DFT results

The (010) surface plane of orthorhombic LiSc2O3 in Cmmm was studied in r2SCAN+rVV10, where its E_surf equals 1.25 J/m². Within r2SCAN, the (111) surface plane of tetragonal HfCuGe2 in P4/nmm is found to have an E_surf of 1.57 J/m². The (10-10) surface plane of hexagonal Zr5Si3B in P6_3/mcm was studied in r2SCAN, where its E_surf equals 1.79 J/m². The (112) surface plane of tetragonal CaPd2Ag in I4/mmm was studied in PBEsol, where its E_surf equals 1.13 J/m². Within r2SCAN+U, the (11-1) surface plane of triclinic LiFeSi3O8 in P-1 (remark: perhaps lowered by a distortion) is found to have an E_surf of 1.11 J/m². Within r2SCAN+rVV10, the (110) surface plane of orthorhombic ThOs2SiC in Cmcm is found to have an E_surf of 2.45 J/m². Within r2SCAN, the (012) surface plane of triclinic Lu7Y8MnO16(O2)8 in P1 is found to have an E_surf of 0.98 J/m². The (111) surface plane of triclinic Hg8Cd3VTe12 in P1 was studied in r2SCAN+rVV10, where its E_surf equals 0.34 J/m². The (112) surface of Pb3Ge in P-4m2 was studied in r2SCAN+rVV10, where its E_surf equals 0.43 J/m². Within PBEsol, the (211) surface plane of tetragonal SrAg2Au in I4/mmm (remark: perhaps lowered by a distortion) is found to have an E_surf of 0.48 J/m². Within r2SCAN, the (001) surface of CaCu6As2 in P4/mmm is found to have an E_surf of 0.64 J/m². Within r2SCAN, the (041) surface plane of orthorhombic Ca3Ni2Sn3 in Cmcm (without spin polarization) is found to have an E_surf of 0.71 J/m².